According to r²SCAN+rVV10, monoclinic C$_{14}$H$_{12}$Br$_{2}$O$_{6}$Zn (C2/c, no. 15) has a calculated band gap of 3.65 eV.
According to DFT-HSE06, monoclinic BiRuS (P2$_{1}$/c, no. 14) has a calculated band gap of 1.02 eV.
At the DFT-r2SCAN level, trigonal NiRh$_{3}$Ga$_{2}$ (P$\bar{3}$m1, no. 164) shows a calculated band gap of 0.00 eV.
According to DFT-HSE06, Sr2FePaO6 (Fm-3m) has a calculated band gap of 3.60 eV.
According to r²SCAN+rVV10, monoclinic KBr$_{2}$Cl (Cm, no. 8) has a calculated band gap of 2.24 eV.
At the DFT-HSE06 level, Cs3KMg2Cl8 (P-3m1) shows a calculated band gap of 6.43 eV.
At the DFT-HSE06 level, rhombohedral Ca$_{2}$SnBr$_{6}$ (R$\bar{3}$m, no. 166) shows a calculated band gap of 3.03 eV.
According to DFT-HSE06, RbFeRuCl6 (C2) has a calculated band gap of 1.00 eV.
At the DFT-HSE06 level, tetragonal AgCd$_{2}$InS$_{4}$ (I$\bar{4}$2m, no. 121) shows a calculated band gap of 1.76 eV.
According to DFT-HSE06, AgScPaS4 (Imma) has a calculated band gap of 1.51 eV.
According to DFT-r2SCAN, orthorhombic V$_{12}$PdPt$_{3}$ (Pmmm, no. 47) has a calculated band gap of 0.00 eV.
At the DFT-r2SCAN level, cubic RhIrZnSi (F$\bar{4}$3m, no. 216) shows a calculated band gap of 0.00 eV.